DFT results

## Ti2CrIr (space group Fm-3m, #225), vanadium-on-chromium substitution, 25% V-doped
WC results
density of states within about 0.4 eV of the Fermi level: 0.962 states/eV per atom
spin polarisation near the Fermi level: -34.77 %
net spin moment of the cell: 3.265 μB
largest spin moment on one atom: 1.292 μB

## FeCoSi, (010) film, roughly 7 Å in thickness, outermost Co sites occupied by Hf
PBEsol results
density of states within about 0.2 eV of the Fermi level: 0.844 states/eV per atom
spin polarisation near the Fermi level: -26.09 %
largest spin moment on one atom: 1.855 μB

## Ta4Pt (space group I4/m, #87)
PET-OMAD-S (machine-learned potential) results
volume: 17 Å³ per atom

## Zr2Si (space group I4/mcm, #140), rhodium-on-zirconium substitution, 1/16 substitution
r²SCAN+SOC results
density of states within about 0.4 eV of the Fermi level: 0.575 states/eV per atom

## ScCl (space group R-3m, #166), sheet, 3L
HSE06+D3(BJ) results
calculated band gap: 0.0 eV

## CuBiSF2 (space group Cmcm, #63), neutral sulfur vacancy, calculated in a cell of 30 atoms
r2SCAN results
largest shift of a host atom: 0.765 Å

## Mg2CdHgTe4 (space group P3m1, #156), (11-20) surface, 9.2 Å thick layer
PBEsol results
electron affinity: 3.8 eV

## KMnCl3 (space group P4/mbm), (100) surface, 3.4 Å film
PET-OMat-S (machine-learned potential) results
remark: not the ground state
surface energy: 0.2 J/m²

## Si4C3Ge (space group Pmc21), neutral Ge-on-Si antisite (next to 2 C), 32-atom cell, from the pure elements
SevenNet-0+D3(BJ) (machine-learned potential) results
defect formation energy: 0.4 eV

## TiW2Mn (space group F-43m, #216), molybdenum-on-manganese substitution, 1/8 substitution
WC results
density of states within about 0.4 eV of the Fermi level: 0.682 states/eV per atom

## Ru3Co2Ni (space group P3m1, #156)
r2SCAN results
energy of formation: 0.1 eV per atom

## Mn2CoO6 (space group C2/m, #12), sheet, 1-layer
r2SCAN results
remark: not the ground state
electron affinity: 7.7 eV

## Nb2CSe2 (space group R-3m)
r²SCAN+D3(BJ) results
volume: 17 Å³ per atom

## stannite-type Cu2ZnGeSe4, iron-on-copper substitution, 1/8 substitution
r2SCAN results
remark: doubtful: the moment doesn't fit the electron count, so bands are partly filled on this k-mesh
net spin moment of the cell: 3.37 μB
largest spin moment on one atom: 3.115 μB

## Pt5Sn2 (space group P4/mmm, #123)
SG4 results
density of states within about 0.4 eV of the Fermi level: 0.272 states/eV per atom

## chalcopyrite CuInS2, hafnium-on-copper substitution, 1/8 substitution
r2SCAN results
lattice constant a: 5.609 Å
lattice constant c: 11.25 Å
mean distance from the doped site to its 4 nearest neighbours: 2.422 Å
change in volume per atom: 4.255 %

## Cd2Zn2Se3Te (space group Pm), neutral Te-on-Zn antisite (site 2 of 4), 32-atom cell, from the pure elements
r2SCAN results
defect formation energy: 3.3 eV

## Rb2CaThSe4 (space group P2/m, #10), neutral thorium vacancy, calculated in a cell of 32 atoms
PBEsol results
net spin moment of the cell: 3.997 μB
largest spin moment on one atom: 0.620 μB

## 1T-HfS2, lithium-on-hafnium substitution, 1/9 substitution
r²SCAN+rVV10 results
substitution energy: 6.2 eV

## HfZrSn (space group P4/nmm, #129), germanium-on-tin substitution, 1/8 substitution
PBEsol results
substitution energy: -0.5 eV

## FePd4 (space group I4/m, #87), (110) surface, 4.3 Å thick layer
r2SCAN results
work function: 4.7 eV

## Hf3Sn2Se5Te5 (space group P1)
TM results
density of states within about 0.4 eV of the Fermi level: 0.206 states/eV per atom

## WMo2S5Te, neutral sulfur vacancy (site 2 of 5) in a sheet, calculated in a cell of 27 atoms
r2SCAN results
remark: doubtful
electron affinity: 4.1 eV

## PdNiCu (space group I4mm, #107), (110) surface, 7.5 Å thick layer
PBEsol results
density of states within about 0.2 eV of the Fermi level: 1.488 states/eV per atom
spin polarisation near the Fermi level: -67.41 %
largest spin moment on one atom: 0.694 μB